Relaxed structures from a DFT study of interstitial C near the interface of SiO2 on 4H-SiC(1-100)

They can include metastable forms and reference structures, such as a clean host or a free molecule. Learned potentials proposed many of the starting structures, and made any amorphous part.

A periodic cell (C81H4O69Si112, charge +2), relaxed in r2SCAN:
266
Lattice="12.3112 0 0 0 10.0772 0 -0.1149 0.7693 25.09" pbc="T T T"
Si 7.48 5.212 0.129
C 4.611 7.219 0.147
Si 4.484 5.321 0.156
C 7.766 7.08 0.186
C 1.507 7.169 0.213
H 3.046 10.03 0.165
Si 1.506 5.296 0.289
Si 10.794 5.042 0.367
C 10.713 6.956 0.386
Si 9.931 2.645 0.661
Si 3.059 2.793 1.113
Si 5.969 2.758 1.117
C 6.008 4.62 1.052
Si 3.063 7.768 1.123
Si 6.154 7.801 1.055
C 6.186 9.69 1.147
C 9.215 9.701 1.136
Si 0.176 2.621 1.161
C 8.91 4.384 1.242
C 0.041 4.506 1.176
C 3.031 4.684 1.185
Si 12.304 7.713 1.175
Si 9.205 7.761 1.193
C 3.066 9.627 1.187
C 12.274 9.589 1.176
C 8.479 3.021 1.501
Si 4.598 0.208 2.024
C 10.952 2.043 2.029
C 1.629 2.06 2.047
C 4.537 2.105 2.018
Si 1.537 0.166 2.05
Si 7.682 0.232 2.065
Si 10.779 0.15 2.066
C 7.516 2.212 2.105
C 6.145 7.148 2.848
Si 6.077 5.259 2.892
C 9.201 7.136 2.944
C 12.292 7.098 2.939
C 3.054 7.151 2.912
Si -0.014 5.207 2.96
Si 3.038 5.266 2.952
Si 9.153 5.265 3.019
Si 1.527 2.712 3.83
Si 4.553 2.73 3.819
Si 10.743 2.72 3.81
C 1.511 4.6 3.842
C 4.573 4.618 3.812
C 7.612 4.64 3.83
C 10.719 4.602 3.79
Si 10.76 7.747 3.84
Si 1.52 7.753 3.835
Si 4.593 7.773 3.793
Si 7.648 7.774 3.818
C 1.506 9.64 3.824
C 10.74 9.641 3.832
C 4.596 9.661 3.801
C 7.669 9.669 3.821
Si 7.597 2.777 3.929
Si 3.049 0.196 4.715
Si 6.117 0.205 4.719
Si 9.202 0.204 4.727
Si 12.285 0.196 4.725
C 3.041 2.092 4.715
C 6.084 2.098 4.717
C 9.187 2.106 4.675
C 12.272 2.096 4.69
Si 1.503 5.24 5.629
Si 4.575 5.248 5.602
Si 10.733 5.245 5.61
Si 7.639 5.27 5.628
C 1.509 7.132 5.607
C 4.593 7.143 5.571
C 10.742 7.134 5.6
C 7.659 7.156 5.587
Si 3.035 2.722 6.493
Si 6.108 2.727 6.498
Si 9.204 2.728 6.497
Si 12.268 2.722 6.488
C 3.044 4.611 6.5
C 6.106 4.614 6.477
C 9.195 4.617 6.476
C 12.26 4.61 6.491
Si 3.053 7.758 6.496
Si 6.122 7.77 6.488
Si 9.204 7.77 6.498
Si 12.279 7.758 6.511
C 3.043 9.646 6.482
C 12.275 9.647 6.491
C 6.126 9.654 6.479
C 9.21 9.658 6.489
C 4.576 2.095 7.343
C 7.66 2.1 7.35
C 1.485 2.095 7.357
C 10.741 2.106 7.386
Si 1.5 10.278 7.386
Si 4.582 10.277 7.371
Si 7.667 10.283 7.38
Si 10.746 10.284 7.402
C 6.136 7.136 8.246
Si 3.045 5.24 8.299
Si 6.11 5.246 8.258
Si 9.202 5.249 8.278
Si 12.254 5.243 8.294
C 3.055 7.133 8.272
C 9.204 7.142 8.262
C 12.267 7.135 8.285
Si 1.476 2.714 9.142
Si 4.583 2.722 9.104
Si 7.659 2.726 9.137
C 7.649 4.613 9.1
C 4.59 9.633 9.127
C 7.675 9.652 9.143
Si 10.744 2.731 9.197
C 1.48 4.604 9.153
C 4.598 4.611 9.177
C 10.72 4.622 9.21
Si 4.614 7.749 9.157
Si 1.507 7.759 9.165
Si 7.669 7.767 9.161
Si 10.725 7.767 9.193
C 1.494 9.646 9.157
C 10.75 9.656 9.173
C 3.041 2.063 9.921
C 6.105 2.087 9.964
C 9.191 2.096 10.024
Si 3.052 10.243 10.022
Si 6.123 10.28 10.007
C -0.025 2.114 10.112
Si -0.03 10.287 10.096
Si 9.211 10.29 10.057
Si 1.475 5.251 10.933
Si 7.64 5.251 10.858
C 1.511 7.141 10.936
C 4.657 7.128 10.935
C 7.674 7.149 10.937
Si 4.639 5.236 11.001
Si 10.713 5.274 11.031
C 10.705 7.167 10.993
Si 3.027 2.714 11.627
Si 6.06 2.691 11.728
Si 9.204 2.699 11.807
C 3.025 4.602 11.754
C 9.116 4.576 11.78
Si 3.103 7.713 11.787
Si -0.038 7.78 11.819
Si 6.167 7.816 11.84
C 3.067 9.583 11.799
C 6.132 9.689 11.767
C 9.214 9.708 11.841
Si -0.023 2.769 11.944
C 6.201 4.564 11.864
C -0.053 4.664 11.934
Si 9.169 7.832 11.882
C -0.026 9.642 11.886
C 4.508 2.103 12.597
C 7.598 2.127 12.638
C 1.603 2.061 12.66
C 10.727 2.1 12.726
Si 1.561 10.233 12.702
Si 4.585 10.289 12.664
Si 7.642 10.339 12.686
Si 10.755 10.303 12.803
O 8.693 4.957 13.15
O 3.274 6.939 13.237
O 12.227 7.119 13.317
Si 7.151 4.46 13.536
Si 2.981 5.348 13.469
O 6.376 7.5 13.462
O 8.967 7.57 13.509
Si 0.069 5.522 13.628
H 10.656 2.491 13.752
O 7.302 2.846 13.89
O 2.116 2.536 13.958
Si 3.761 2.785 14.139
H 4.621 9.826 14.065
O 1.551 5.26 14.204
O 1.72 9.715 14.225
O 7.603 9.723 14.196
O 4 4.413 14.332
Si 7.648 8.092 14.343
O 10.814 9.825 14.367
O 11.362 5.096 14.802
O 6.645 5.135 14.873
O 4.204 2.076 15.494
Si 1.756 8.995 15.673
O 2.791 7.739 15.751
O 7.643 7.804 15.933
Si 11.182 9.402 15.895
O 0.231 8.512 15.961
Si 11.325 4.685 16.368
Si 6.108 5.162 16.396
O 11.008 3.098 16.454
O 5.081 6.415 16.463
O 9.952 8.661 16.604
O 11.507 0.609 16.802
Si 3.991 7.529 16.835
O 2.272 10.097 16.758
Si 4.198 2.838 16.926
O 5.486 3.784 16.97
O 2.953 3.86 17.082
O 0.447 4.933 17.122
O 10.126 5.457 17.107
O 4.622 9.03 17.106
Si 8.502 8.341 17.237
O 7.421 5.261 17.284
Si 11.692 2.032 17.462
O 0.929 2.424 17.711
Si 3.58 10.153 17.727
Si 1.528 3.927 17.815
O 4.164 1.575 17.947
Si 8.798 5.536 18.024
O 7.774 9.635 17.954
O 3.27 7.095 18.23
O 8.667 7.145 18.359
O 11.025 2.134 18.93
O 8.895 4.377 19.182
O 3.178 9.593 19.201
O 1.798 4.336 19.359
Si 8.017 10.202 19.48
Si 3.333 8.016 19.558
O 9.585 9.783 19.634
O 7.888 1.78 19.77
O 4.799 7.784 20.198
Si 8.563 3.229 20.304
O 11.699 8.142 20.325
Si 11.28 2.149 20.524
O 2.09 7.587 20.477
O 7.023 9.317 20.474
Si 10.687 9.361 20.724
Si 1.198 4.326 20.849
O 0.197 3.069 21.025
Si 0.612 7.326 21.046
O 9.899 2.767 21.11
O 0.383 5.721 21.075
Si 6.122 8.075 21.058
O 11.538 10.707 21.054
O 6.945 6.673 21.224
O 7.762 4.138 21.445
O 2.439 4.132 21.926
O 9.723 8.926 21.956
Si 7.777 5.613 22.119
O 9.228 6.356 22.379
O 0.61 7.896 22.56
O 5.572 8.348 22.563
Si 9.398 7.831 23.048
O 2.976 8.912 23.071
Si 2.743 4.502 23.458
Si 1.447 8.763 23.601
Si 4.503 8.937 23.588
O 4.074 5.445 23.745
O 7.264 5.461 23.691
O 0.877 10.302 23.677
O 4.963 10.517 23.735
O 7.651 0.912 23.831
O 1.444 5.39 23.901
O 8.056 8.275 23.916
O 10.583 10.725 23.877
H 10.596 5.369 24.049
O 10.68 7.936 24.056
O 9.381 2.743 24.378
Si 12.053 0.966 24.544
Si 6.176 1.137 24.538
Si 9.134 1.093 24.469
O 2.887 3.269 24.562
O -0.071 2.611 24.767
O 6.001 2.757 24.762

A periodic cell (C81H4O69Si112, charge +2), relaxed in r2SCAN:
266
Lattice="12.3112 0 0 0 10.0772 0 -0.1149 0.7693 25.09" pbc="T T T"
Si 7.551 5.216 0.178
Si 4.551 5.297 0.166
C 7.737 7.091 0.188
C 1.459 7.193 0.233
C 4.581 7.209 0.152
H 3.021 10.045 0.16
Si 1.608 5.328 0.297
C 10.598 6.794 0.515
C 10.164 5.341 0.579
C 0.052 4.528 0.956
Si 6.125 7.816 1.043
Si 12.303 2.622 1.11
Si 6.087 2.705 1.133
Si 3.03 2.785 1.107
C 6.076 4.594 1.069
Si 3.043 7.79 1.139
Si 9.185 2.717 1.217
C 9.134 4.633 1.23
C 3.082 4.683 1.184
Si 12.259 7.725 1.224
Si 9.122 7.808 1.216
C 12.187 9.603 1.173
C 3.026 9.65 1.186
C 6.149 9.69 1.151
C 9.171 9.678 1.173
Si 1.48 0.187 2.038
Si 4.574 0.225 2.027
C 1.514 2.091 2.004
C 4.545 2.12 1.997
C 10.746 2.115 2.047
Si 7.64 0.223 2.098
Si 10.705 0.202 2.098
C 7.636 2.128 2.056
C 6.142 7.145 2.837
Si 6.093 5.247 2.9
Si 12.245 5.221 2.894
Si 3.041 5.269 2.95
C 3.04 7.156 2.911
Si 9.127 5.267 3.019
C 12.272 7.108 2.952
C 9.194 7.151 2.951
Si 1.494 2.716 3.805
Si 4.555 2.73 3.803
Si 7.636 2.73 3.844
Si 10.729 2.721 3.835
C 1.476 4.607 3.781
C 4.569 4.621 3.807
C 7.607 4.618 3.837
C 10.71 4.611 3.789
Si 1.508 7.762 3.838
Si 4.588 7.776 3.789
Si 7.637 7.775 3.829
C 1.48 9.648 3.812
C 10.721 9.649 3.848
C 4.578 9.662 3.799
C 7.649 9.657 3.844
Si 10.734 7.764 3.856
Si 3.03 0.202 4.703
Si 6.102 0.211 4.72
Si 9.187 0.207 4.745
Si 12.266 0.205 4.731
C 3.023 2.099 4.686
C 6.095 2.103 4.687
C 9.188 2.103 4.708
C 12.267 2.101 4.698
Si 1.479 5.241 5.6
Si 4.57 5.246 5.595
Si 7.63 5.248 5.621
Si 10.728 5.246 5.603
C 1.495 7.134 5.601
C 4.584 7.143 5.565
C 7.65 7.141 5.589
C 10.73 7.136 5.607
Si 3.022 2.721 6.474
Si 6.105 2.723 6.471
Si 9.194 2.725 6.501
Si 12.26 2.722 6.49
C 3.026 4.612 6.476
C 6.095 4.61 6.476
C 9.191 4.615 6.476
C 12.253 4.611 6.486
Si 3.043 7.759 6.489
Si 6.114 7.767 6.485
Si 9.19 7.765 6.503
Si 12.266 7.761 6.512
C 3.027 9.647 6.474
C 12.264 9.648 6.494
C 6.113 9.653 6.48
C 9.196 9.652 6.502
C 4.567 2.095 7.324
C 1.478 2.096 7.355
C 7.648 2.099 7.351
C 10.734 2.105 7.393
Si 1.49 10.278 7.385
Si 4.569 10.277 7.364
Si 7.653 10.282 7.383
Si 10.735 10.284 7.407
C 6.127 7.133 8.245
Si 3.032 5.238 8.284
Si 6.101 5.241 8.251
Si 9.195 5.245 8.274
Si 12.247 5.242 8.288
C 3.045 7.132 8.266
C 9.195 7.138 8.268
C 12.258 7.134 8.285
Si 1.47 2.712 9.137
Si 4.574 2.719 9.089
Si 7.648 2.723 9.133
C 1.472 4.602 9.148
C 7.64 4.61 9.097
C 4.579 9.631 9.124
C 7.664 9.649 9.147
Si 10.737 2.728 9.197
C 4.586 4.608 9.167
C 10.714 4.62 9.209
Si 4.605 7.747 9.152
Si 1.498 7.758 9.162
Si 7.659 7.764 9.163
Si 10.716 7.764 9.194
C 1.485 9.644 9.157
C 10.741 9.652 9.179
C 3.034 2.061 9.916
C 6.093 2.084 9.959
C 9.181 2.093 10.024
Si 3.043 10.241 10.019
Si 6.112 10.277 10.005
C -0.031 2.111 10.113
Si -0.038 10.284 10.097
Si 9.201 10.287 10.059
Si 1.469 5.247 10.927
Si 7.633 5.248 10.853
C 1.503 7.138 10.934
C 4.65 7.125 10.933
C 7.667 7.146 10.941
Si 4.63 5.232 10.992
Si 10.707 5.27 11.027
C 10.698 7.163 10.996
Si 3.02 2.71 11.621
Si 6.052 2.687 11.72
Si 9.196 2.695 11.804
C 3.018 4.598 11.75
C 9.11 4.571 11.776
Si 3.095 7.709 11.784
Si -0.044 7.775 11.82
Si 6.16 7.812 11.844
C 3.059 9.579 11.798
C 6.124 9.685 11.768
C 9.207 9.704 11.846
Si -0.029 2.765 11.942
C 6.193 4.561 11.86
C 12.252 4.66 11.932
Si 9.162 7.828 11.886
C -0.032 9.638 11.892
C 4.501 2.099 12.591
C 7.589 2.125 12.635
C 1.598 2.058 12.66
C 10.72 2.096 12.727
Si 1.557 10.23 12.704
Si 4.578 10.286 12.66
Si 7.634 10.337 12.686
Si 10.748 10.3 12.807
O 8.688 4.956 13.146
O 3.266 6.935 13.236
O 12.223 7.113 13.319
Si 7.147 4.458 13.528
Si 2.977 5.343 13.463
O 6.371 7.502 13.471
O 8.962 7.57 13.517
Si 0.067 5.515 13.624
H 10.648 2.491 13.75
O 7.294 2.845 13.887
O 2.114 2.533 13.958
Si 3.76 2.78 14.13
H 4.612 9.826 14.063
O 1.548 5.254 14.204
O 1.724 9.718 14.232
O 7.596 9.726 14.201
O 3.998 4.409 14.329
Si 7.644 8.096 14.35
O 10.812 9.824 14.377
O 11.362 5.087 14.804
O 6.657 5.134 14.874
O 4.21 2.066 15.482
Si 1.763 8.99 15.673
O 2.798 7.732 15.754
O 7.651 7.817 15.949
Si 11.192 9.393 15.898
O 0.24 8.503 15.962
Si 11.332 4.672 16.365
Si 6.116 5.153 16.392
O 11.023 3.082 16.458
O 5.091 6.407 16.462
O 9.971 8.648 16.624
O 11.521 0.595 16.816
Si 4.004 7.524 16.828
O 2.279 10.082 16.773
Si 4.206 2.827 16.91
O 5.492 3.776 16.964
O 2.957 3.846 17.058
O 0.452 4.925 17.123
O 10.129 5.43 17.116
O 4.638 9.024 17.097
O 7.424 5.248 17.293
Si 8.522 8.325 17.254
Si 11.702 2.02 17.468
O 0.935 2.42 17.737
Si 3.599 10.145 17.724
Si 1.541 3.922 17.803
O 4.174 1.57 17.939
Si 8.802 5.514 18.03
O 7.831 9.616 18.019
O 3.295 7.092 18.233
O 8.682 7.123 18.371
O 11.027 2.115 18.938
O 8.894 4.36 19.198
O 3.227 9.583 19.21
O 1.841 4.35 19.341
Si 8.056 10.171 19.547
Si 3.4 8.008 19.559
O 7.932 1.75 19.814
O 9.605 9.726 19.773
O 4.873 7.763 20.176
Si 8.588 3.21 20.325
O 11.818 8.176 20.279
Si 11.314 2.162 20.526
O 2.192 7.574 20.527
O 7.066 9.298 20.55
Si 1.248 4.337 20.828
Si 10.802 9.357 20.767
O 0.228 3.097 21.009
Si 0.693 7.336 21.033
O 11.606 0.654 21.067
O 9.941 2.785 21.128
O 0.429 5.734 21.066
Si 6.151 8.053 21.1
O 6.989 6.661 21.282
O 7.772 4.101 21.47
O 2.478 4.147 21.914
O 10.016 8.848 22.104
Si 7.798 5.567 22.152
O 9.296 6.277 22.352
O 0.617 7.885 22.558
O 5.547 8.311 22.585
Si 9.492 7.719 23.055
O 2.941 8.953 23.101
H 11.307 4.834 23.25
Si 2.805 4.517 23.444
Si 1.414 8.786 23.618
Si 4.479 8.932 23.602
O 4.157 5.412 23.75
O 7.346 5.459 23.731
O 0.747 10.28 23.667
O 4.949 10.505 23.723
O 10.46 0.804 23.895
O 7.627 0.913 23.857
O 1.554 5.513 23.855
O 8.215 8.236 23.938
O 10.877 7.454 24.102
Si 11.271 5.669 24.442
Si 11.958 0.998 24.543
Si 6.145 1.143 24.541
O 2.843 3.289 24.545
Si 9.047 1.224 24.588
O 12.194 2.618 24.727
O 5.95 2.756 24.734
O 9.104 2.86 24.794

A periodic cell (C81H4O69Si112), relaxed in r2SCAN:
266
Lattice="12.3112 0 0 0 10.0772 0 -0.1149 0.7693 25.09" pbc="T T T"
Si 7.615 5.242 0.186
Si 4.568 5.295 0.168
C 9.797 5.48 0.202
C 7.694 7.138 0.216
C 4.582 7.217 0.16
H 3.026 10.049 0.171
Si 1.623 5.32 0.306
C 1.486 7.194 0.25
C 10.602 6.894 0.465
C 0.089 4.557 0.993
Si 6.129 7.827 1.047
Si 0.008 2.659 1.11
Si 6.091 2.745 1.128
Si 3.04 2.799 1.121
C 6.061 4.617 1.05
Si 3.049 7.791 1.139
Si 9.191 2.774 1.216
C 9.037 4.625 1.19
C 3.099 4.691 1.188
Si 12.242 7.699 1.21
Si 9.134 7.839 1.179
C 12.195 9.601 1.183
C 3.032 9.656 1.197
C 6.145 9.707 1.161
C 9.164 9.718 1.184
Si 1.478 0.192 2.033
Si 4.58 0.24 2.026
C 1.525 2.095 2.013
C 4.553 2.131 2.007
C 10.761 2.126 2.042
Si 7.642 0.249 2.092
Si 10.71 0.219 2.088
C 7.635 2.143 2.056
C 6.142 7.155 2.846
Si 12.255 5.224 2.853
Si 3.053 5.273 2.943
Si 6.105 5.251 2.864
Si 9.152 5.261 2.929
C 3.05 7.162 2.921
C 9.207 7.158 2.933
C 12.286 7.114 2.961
Si 1.503 2.726 3.798
Si 4.566 2.74 3.798
Si 7.645 2.747 3.824
Si 10.74 2.737 3.813
C 1.487 4.615 3.786
C 4.583 4.629 3.81
C 7.628 4.631 3.818
C 10.725 4.623 3.779
Si 1.511 7.764 3.829
Si 4.599 7.78 3.784
Si 7.656 7.775 3.804
Si 10.74 7.763 3.833
C 1.488 9.653 3.817
C 4.584 9.668 3.805
C 7.656 9.663 3.843
C 10.728 9.654 3.846
Si 3.037 0.208 4.695
Si 6.113 0.217 4.709
Si 9.195 0.214 4.729
Si 12.27 0.21 4.718
C 3.033 2.105 4.691
C 6.107 2.11 4.688
C 9.198 2.111 4.703
C 12.274 2.107 4.699
Si 1.489 5.244 5.586
Si 4.582 5.251 5.583
Si 7.646 5.254 5.589
Si 10.737 5.25 5.574
C 1.505 7.138 5.606
C 4.591 7.148 5.572
C 7.66 7.147 5.583
C 10.738 7.141 5.603
Si 3.031 2.726 6.465
Si 6.115 2.729 6.458
Si 9.203 2.731 6.482
Si 12.267 2.728 6.476
C 3.036 4.617 6.479
C 6.11 4.616 6.47
C 9.201 4.62 6.469
C 12.261 4.617 6.484
Si 3.051 7.761 6.482
Si 6.126 7.769 6.472
Si 9.199 7.767 6.487
Si 12.272 7.762 6.499
C 3.035 9.651 6.476
C 6.121 9.657 6.48
C 9.204 9.656 6.499
C 12.271 9.651 6.493
C 4.577 2.099 7.324
C 7.658 2.102 7.349
C 1.486 2.099 7.355
C 10.742 2.109 7.391
Si 1.496 10.281 7.374
Si 4.578 10.28 7.354
Si 7.663 10.285 7.37
Si 10.742 10.286 7.394
Si 6.112 5.243 8.236
C 6.136 7.136 8.243
Si 3.04 5.24 8.274
Si 9.203 5.247 8.256
Si 12.254 5.243 8.274
C 3.052 7.134 8.27
C 9.202 7.14 8.265
C 12.265 7.136 8.285
Si 1.477 2.713 9.127
Si 4.583 2.721 9.079
Si 7.656 2.724 9.12
C 1.479 4.603 9.148
C 7.649 4.612 9.094
Si 4.613 7.748 9.144
C 4.587 9.632 9.122
C 7.672 9.65 9.144
Si 10.743 2.729 9.184
C 4.596 4.61 9.165
C 10.721 4.621 9.206
Si 1.503 7.758 9.156
Si 7.667 7.765 9.152
Si 10.722 7.764 9.184
C 1.492 9.644 9.156
C 10.748 9.653 9.175
C 3.042 2.062 9.914
C 6.101 2.085 9.957
C 9.188 2.093 10.021
Si 3.051 10.241 10.01
Si 6.12 10.278 9.996
Si 9.208 10.287 10.049
C -0.025 2.11 10.111
Si -0.032 10.282 10.088
Si 7.641 5.247 10.844
Si 1.473 5.246 10.921
C 1.508 7.137 10.937
C 4.657 7.126 10.932
C 7.673 7.145 10.939
Si 4.638 5.232 10.981
Si 10.711 5.268 11.017
C 10.703 7.161 10.994
Si 3.027 2.71 11.614
Si 6.059 2.687 11.713
C 3.024 4.598 11.748
Si 9.203 2.694 11.796
C 9.115 4.57 11.773
Si 3.102 7.707 11.777
Si -0.042 7.768 11.82
Si 6.167 7.812 11.839
C 3.066 9.579 11.794
C 6.13 9.685 11.765
C 9.213 9.703 11.841
Si -0.025 2.761 11.931
C 6.2 4.561 11.856
C 12.255 4.656 11.933
Si 9.167 7.826 11.88
C -0.027 9.633 11.89
C 4.507 2.1 12.591
C 7.595 2.124 12.63
C 1.603 2.057 12.653
C 10.725 2.092 12.724
Si 1.562 10.229 12.694
Si 4.584 10.286 12.654
Si 7.64 10.336 12.678
Si 10.753 10.294 12.801
O 8.694 4.954 13.146
O 3.273 6.934 13.232
O 12.213 7.1 13.322
Si 7.151 4.456 13.52
Si 2.98 5.342 13.456
O 6.379 7.506 13.47
O 8.968 7.571 13.514
Si 0.066 5.502 13.629
H 10.655 2.488 13.747
O 7.303 2.844 13.884
O 2.114 2.531 13.954
Si 3.759 2.78 14.128
H 4.618 9.828 14.058
O 1.553 5.257 14.201
O 1.726 9.722 14.226
O 7.604 9.729 14.196
O 3.996 4.409 14.33
Si 7.653 8.099 14.35
O 10.813 9.809 14.37
O 11.381 5.054 14.823
O 6.651 5.126 14.867
O 4.199 2.07 15.486
O 2.813 7.737 15.733
Si 1.771 8.989 15.663
O 7.661 7.821 15.947
O 0.25 8.492 15.949
Si 11.197 9.38 15.892
Si 11.333 4.651 16.393
Si 6.118 5.148 16.388
O 11.007 3.068 16.517
O 5.097 6.407 16.457
O 9.982 8.632 16.624
O 11.535 0.589 16.79
Si 4.006 7.521 16.824
O 2.287 10.079 16.761
Si 4.198 2.823 16.92
O 5.483 3.775 16.959
O 2.948 3.834 17.092
O 0.453 4.905 17.148
O 10.129 5.425 17.122
O 4.641 9.02 17.095
O 7.431 5.237 17.277
Si 8.531 8.319 17.266
Si 11.696 1.987 17.507
Si 3.597 10.132 17.73
O 0.93 2.398 17.75
Si 1.532 3.9 17.847
O 4.178 1.557 17.939
Si 8.799 5.495 18.045
O 7.85 9.611 18.022
O 3.274 7.085 18.206
O 8.677 7.106 18.367
O 11.037 2.009 18.977
O 8.879 4.325 19.188
O 3.204 9.565 19.2
O 1.819 4.307 19.383
Si 3.344 7.982 19.556
Si 8.018 10.143 19.579
O 7.898 1.73 19.82
O 9.54 9.673 19.863
O 4.8 7.723 20.189
Si 8.552 3.195 20.347
O 2.092 7.548 20.448
O 11.713 8.113 20.365
O 6.967 9.275 20.507
Si 11.28 2.083 20.581
Si 1.218 4.286 20.88
Si 10.684 9.268 20.922
O 0.213 3.023 21.022
O 9.913 2.763 21.125
O 0.403 5.685 21.09
Si 0.631 7.295 21.066
Si 6.097 8.012 21.103
O 6.915 6.614 21.245
O 11.511 10.66 21.16
O 7.721 4.085 21.458
O 2.463 4.104 21.942
Si 7.748 5.56 22.171
O 9.885 8.741 22.213
O 9.233 6.252 22.306
O 0.665 7.874 22.563
O 5.507 8.299 22.577
O 2.942 8.98 23.109
Si 9.438 7.575 23.256
H 11.476 5.01 23.373
Si 2.823 4.516 23.465
Si 1.419 8.782 23.644
Si 4.477 8.938 23.622
O 4.183 5.399 23.746
O 7.247 5.483 23.723
O 0.743 10.275 23.676
O 4.97 10.506 23.722
O 10.465 0.833 23.906
O 7.63 0.959 23.861
O 1.608 5.531 23.859
O 8.111 8.305 23.965
O 10.989 7.585 24.105
Si 11.963 1.005 24.56
Si 6.151 1.159 24.553
Si 9.052 1.254 24.602
O 2.859 3.284 24.563
Si 11.212 5.757 24.602
O -0.089 2.622 24.74
O 5.934 2.768 24.741
O 9.111 2.886 24.8
